Computed values

## CoAsO4 in C2/m, at 2 GPa
r2SCAN+D3(BJ) results
theoretical band gap: 1.93 eV